First-principles data

- AgGa2Ti in P4/mmm: r²SCAN mean atomic volume 16 Å³ per atom
- Rh4Sc in I4/m: r²SCAN L* value 87, redness (a*) 1, yellowness (b*) -2, chroma in the CIE L*a*b* colour space 2
- Mg4IrAg in C2/m: r²SCAN C46 -1.9 GPa
- Al4Ge2Y3 in C2/m: r²SCAN real part of the dielectric function at 633 nm -0.55, ε2 at 633 nm 26
- chalcopyrite InLiSe2 in I-42d: r2SCAN+rVV10 conduction-band density-of-states effective mass 0.25 m_e, effective density of states in the conduction band at 300 K 3.1e+18 cm⁻³, energy separation between the two lowest conduction bands 1.27 eV, valence-band hole effective mass 0.93 m_e, hole DOS mass mdh 1.2 m_e, effective DOS Nv (T = 300 K) 3.4e+19 cm⁻³
- Au2Cu4Ni3 in C2/m: r²SCAN density of states at the Fermi energy including spin-orbit interaction 0.55 per eV per atom
- Al4CuInSe8 in C2: r²SCAN C44 35.3 GPa, C55 16.3 GPa, C66 35.3 GPa, C15 1.0 GPa, C25 -0.1 GPa, C35 -1.0 GPa
- FeNb2Se4 in C2/m: r²SCAN Fe 3d PDOS per atom integrated over occupied states 6.5, band center ε_3d − EF of occupied Fe states -3.05 eV, Nb 4d PDOS per atom integrated over occupied states 4.2, band center ε_4d − EF of occupied Nb states -2.69 eV, Se 4p PDOS per atom integrated over occupied states 4.5, band center ε_4p − EF of occupied Se states -3.76 eV
- C13H13NOSe in P-1: r2SCAN+rVV10 conduction-band density-of-states effective mass 14 m_e, effective density of states in the conduction band at 300 K 1.3e+21 cm⁻³, energy separation between the two lowest conduction bands 0.13 eV, valence-band hole effective mass 7.0 m_e, hole DOS mass mdh 7.7 m_e, effective DOS Nv (T = 300 K) 5.4e+20 cm⁻³
- Bi2BrO4Yb in P4/mmm: r²SCAN Pugh's ductility index (B/G) 1.77, longitudinal sound velocity 3.87 km s⁻¹, transverse speed of sound 2.20 km s⁻¹, average elastic wave velocity vm 2.44 km s⁻¹, Debye temperature θD 282 K, κ_min 0.69 W/mK
- ordered Zr0.5Ti0.5Mn in P4/mmm: r²SCAN ΔHf -0.1 eV atom⁻¹
- As3YZr2 in Immm: r²SCAN L* value 65, redness (a*) -1, yellowness (b*) -5, chroma in the CIE L*a*b* colour space 5
- F6KNiPb in P312: r2SCAN+U effective hole mass parallel to the ab plane 4.9 m_e
- Al4Au3Ca2Ge2 in Cmmm: r²SCAN width of the photon-energy range with hyperbolic dispersion 0.00 eV, average interband dielectric loss factor ε″ over the 800–2500 nm band 27
- AgCa2Si in Fm-3m: r²SCAN g(EF) 0.49 per eV per atom
- Ag2InSiTe4 in Fmm2: r2SCAN+rVV10 wavelength of the dip in reflectivity 650 nm, reflectance at the dip minimum 26 %
- CaMg2Pd in Cmcm: r²SCAN unscreened plasma energy of the conduction electrons 5.37 eV, minimum unscreened plasma energy over polarizations 4.65 eV, lowest plasmon energy 9.02 eV, −ε1/ε2 at 633 nm 1.9, αs (opaque sample) 24 %, T_lum (film thickness 10 nm) 46 %
- KS4Sc2Tl in P-6m2: r²SCAN mean K Bader volume 20.5 Å3, mean Tl Bader volume 28.0 Å3, mean Sc Bader volume 10.2 Å3, mean S Bader volume 29.0 Å3
- Nb2O8ZnZr in P2: r²SCAN O 2p PDOS per atom integrated over occupied states 4.9, centroid of the occupied O 2p PDOS (E_VBM = 0) -2.31 eV
- Ba6Sr7Ca16 in Fm-3m: r²SCAN mean atomic volume 54 Å³ per atom
- BaBi4Cu3O12 in Im-3: r²SCAN mean atomic volume 14 Å³ per atom
- Ni9Sc2Zr in R-3m: r²SCAN net magnetization 0.1 μ_B/atom
- zavaritskite (BiFO) in P4/nmm: r2SCAN + SOC valence-band spin splitting 0.00 meV, spin-splitting parameter α of the valence band 0.00 eV Å, SOC-induced conduction-band spin splitting 0.00 meV, spin-splitting parameter α of the conduction band 0.00 eV Å
- Al27Fe2Ni4 in P1: r²SCAN mean Fe Bader volume 33.6 Å3, mean Ni Bader volume 30.1 Å3, mean Al Bader volume 11.2 Å3
- Au2Cu5Si in I4/mmm: r²SCAN real part of the dielectric function at 633 nm -12, ε2 at 633 nm 12
- AlInY3 in Cmcm: r²SCAN bulk modulus of elasticity 56.8 GPa
- AlHf4N2S in P-6m2: r²SCAN mean Al Bader volume 22.6 Å3, mean Hf Bader volume 13.5 Å3, mean N Bader volume 12.0 Å3, mean S Bader volume 19.3 Å3
- Ce3O9Pu2 in I-4m2: r²SCAN mean atomic volume 15 Å³ per atom
- ordered Sr1.5Ca0.5Zn in P4mm: r²SCAN (remark: metallic, and in good metals electrons carry most of the heat) carrier thermal conductivity at 300 K according to the Wiedemann–Franz law 27 W/mK, Pugh's ductility index (B/G) 1.46, longitudinal sound velocity 3.46 km s⁻¹, transverse speed of sound 2.07 km s⁻¹, average elastic wave velocity vm 2.29 km s⁻¹, Debye temperature θD 207 K, κ_min 0.39 W/mK
- BaBeNd2O5 in P2_1/c: r²SCAN Be NQCC (absolute value) 0.237 MHz, highest zero-field quadrupole resonance frequency of the Be nuclei 0.131 MHz
- SiY2 in C2/m: r²SCAN maximum spin moment within an atomic sphere 0.16 μ_B
- Co2In5La in Immm: r²SCAN La 5d PDOS at EF (states/eV/La atom) 0.28, La 4f PDOS at EF (states/eV/La atom) 0.11, Co 3d PDOS at EF (states/eV/Co atom) 0.97, In 5s PDOS at EF (states/eV/In atom) 0.032, In 5p PDOS at EF (states/eV/In atom) 0.21